Calculated properties

crystal; space group; system; functional; remark; result
CHF2CF2O⁻ formation through loss of neutral CF3CH2 in DEA to gaseous CF3CH2OCF2CHF2; -; parent molecule: 1,1,2,2-tetrafluoroethyl 2,2,2-trifluoroethyl ether; r2SCAN-D4//ωB97X-D3(BJ); not checked against measurements; thermochemical threshold at 0 K -0.63 eV
otherwise clean Si(001)-(2×1) surface; -; "reaction SnH2* → SnH* + H* (decomposition of an adsorbed fragment; the group's H moves to a surface Si atom that is two bonds from its site) bridging the two atoms of one dimer (Si and Si), periodic surface cell, 2.36 nm²"; RPBE//r2SCAN+rVV10; "not checked against measurements; the path was followed in a higher electronic state"; energy of reaction -0.57 eV
bare Co(0001); -; "reaction [C6H17N2Si]* + Ru(EtCp)2 → EtCp* + [C6H17N2Si]Ru(EtCp)* (Ru(EtCp)2 = bis(ethylcyclopentadienyl)ruthenium) at a full inhibitor layer of bis(dimethylamino)dimethylsilane (bound by SiMe2(NMe2)2 → SiC6H17N2* + ½ H2; 0.7 per nm²), 1.47 nm² cell, gas at 10 Pa"; transition-state theory on optB88-vdW//r2SCAN+rVV10; "not checked against measurements; from a constrained structure, not a true saddle; the product can fall back, so it assumes a further step that takes 1 s; with estimated vibrations"; "base-10 logarithm of the per-site net rate in s⁻¹ at 150 °C, assuming no competing reactions -15.0; base-10 logarithm of the per-site net rate in s⁻¹ at 250 °C, assuming no competing reactions -12.9; base-10 logarithm of the per-site net rate in s⁻¹ at 350 °C, assuming no competing reactions -12.8"
titanium carbide; Fm-3m; (111) slab, asymmetric C/Ti-terminated (1×1) slab, 17.5 Å thick, cut across a 1.25 Å interlayer gap and relaxed, top C atom of the C face; DFT (r2SCAN); r2SCAN probably overstates the clean faces' magnetism; "vertical shift from the bulk lattice site (positive towards the vacuum) -0.80 angstrom; lateral displacement relative to the bulk-terminated position 1.77 angstrom; q_Bader -1.04 e; nearest-neighbour C-C distance 1.646 angstrom; magnetic moment on the atom 0.00 Bohr magnetons"
H-terminated Ge(110); -; neutral C atom on Ge's site, periodic surface cell, 1.36 nm²; ωB97M-V//r2SCAN+rVV10; r2SCAN+rVV10 missed its lab check; "energy change on moving the atom from the sixth layer to the top layer -1.63 eV; ΔE_seg(L6→L2), negative for favourable segregation -0.46 eV; segregation energy from the 6th to the 3rd atomic layer, negative if favorable -0.11 eV; fourth-layer segregation energy, referenced to the sixth layer, negative if favourable -0.04 eV"
alpha-Al2O3; R-3c; Bi on Al's site, in its lowest form at each charge; DD-r2SCAN; not checked against measurements; "(0/1+) CTL above the VBM 3.92 eV; pressure coefficient of the (+1/0) transition level relative to the valence band maximum 14 meV/GPa; rate of change with pressure of EC − ET for the (+1/0) level 36 meV/GPa"
the gas-phase ion-pair formation e⁻ + VH → V⁺ + H⁻ + e⁻; -; -; CCSD(T)//ωB97X-D3(BJ); not checked against measurements; thermochemical threshold at 0 K 8.49 eV
orthorhombic Pca2₁ HfO2; -; film orientation (001), biaxial strain ε = +2%; HSE06 on r2SCAN+rVV10 geometries; not checked against measurements; calculated band gap Eg 6.14 eV
fluorite calcium fluoride; -; V_F-O_F associate, charge 0, atom: F with 4 Ca at 2.31 to 2.51 Å, 2.5 Å from the defect; r2SCAN ΔSCF; such values missed their lab check, which had only other elements; "F 1s core-level shift relative to the perfect crystal 0.28 eV; initial-state F 1s binding-energy shift with respect to the pristine crystal 0.31 eV; ΔEB(F 1s) due to final-state effects (vs. the pristine host) -0.03 eV"
gaseous SeOF3⁺; -; singlet, cation of: trifluorooxoselenium; ωB97X-D3(BJ); -; "interatomic distance d(Se-O) 1.548 angstrom; Se–F distance (center to ligand) 1.639 angstrom; F–Se–F valence angle 100 degrees; θ(F–Se–O) 118 degrees"
bare Ru(0001) surface; -; "tetrakis(dimethylamido)titanium adsorbed on a full inhibitor layer of (dimethylamino)trimethylsilane (bound by SiMe3(NMe2) → SiC5H14N* + ½ H2; 1.9 per nm²), surface cell area 1.57 nm², p = 10 Pa"; transition-state theory on optB88-vdW//r2SCAN+rVV10; "not checked against measurements; with estimated vibrations"; log10 θeq of the intact molecule at 250 °C, neglecting reactions -7.6
Mn-for-W substitution at the CSL interface of tetragonal WSi2(110) and TiN(111) (Ti-terminated); -; interfacial solute density of one atom per 0.71 nm², 4:9 surface cells in coincidence at 0.2°, TiN side strained by 1.2% and 0.4%; DFT (r2SCAN); "not checked against measurements; an idealized interface, with no sites tried inside the TiN; the conductor would break within itself first"; FS segregation energy on the TiN side of the fracture with respect to substitutional solute in bulk WSi2 (negative favors segregation) 0.61 eV
gas-phase dissociative electron attachment e⁻ + MoO2Cl2(OMe2) → MoO2Cl(OMe2)⁻ (as loosely held pieces) + Cl; -; -; PBE0-D3(BJ)//ωB97X-D3(BJ); "not checked against measurements; a ground state's spin is unsure"; thermochemical threshold at 0 K 1.89 eV
uncovered Co(0001) compared with a SiOCH surrogate, methylated amorphous SiO2 carrying 2.8 Si-bound CH3 and 1.4 OH per nm²; -; initial uptake of bis(ethylcyclopentadienyl)ruthenium with no inhibitor, at 10 Pa precursor; transition-state theory on rev-vdW-DF2//r2SCAN+rVV10 (no better than guessing on published processes); "this method missed its lab check on sticking probabilities; first steps on ideal surfaces, not a film's selectivity; one patch of a glass that a learned potential made; the slab may have a lower form; this approach missed its lab check on selectivity; uptake on Co(0001) may be too high; uptake on SiOCH may be too high"; "log10 uptake rate on Co(0001) minus log10 uptake rate on SiOCH at 250 °C 16.6; log10 uptake rate on Co(0001) minus log10 uptake rate on SiOCH at 350 °C 13.3"
amorphous In-Ga-Zn oxide (In:Ga:Zn = 3:1:2); -; O atom (bonded to 1 Ga and 3 Zn at 1.87 to 2.26 Å), defect-free, quenched sample 5; r2SCAN with semicore states; "such values missed their lab check; a learned potential made the glass"; C_Q(¹⁷O) -3.87 MHz
amorphous InGaZnO4; -; "O atom (bonded to 2 In and 2 Ga; 3.60 Å from the defect) at interstitial H (charge -1; as H on metal; nearest metals Zn at 1.7 Å, In at 2.1 Å, Zn at 2.9 Å, Ga at 3.0 Å and In at 3.2 Å)"; DFT (r2SCAN); "not checked against measurements; a learned potential made the glass; usually not the lowest form at this charge; includes a lasting rearrangement of the glass; without the cell's charged background, about 0.2 eV higher per unit of positive charge; with the core hole its sign may differ"; "initial-state O 1s core-level shift (CLS) from the mean O binding energy in the defect-free film 0.51 eV; initial-state O 1s core-level shift (CLS) from the same atom's binding energy in the pristine structure -0.06 eV"